{"compound": "Ca2SnPb3Te6", "space_group": "C2, #5", "method": "optB88-vdW", "remark": "doubtful: it includes the strain energy of another functional's geometry", "ΔE_mix vs. Immm CaPb2Te3 and Immm CaSn2Te3 [meV/atom]": 0.770}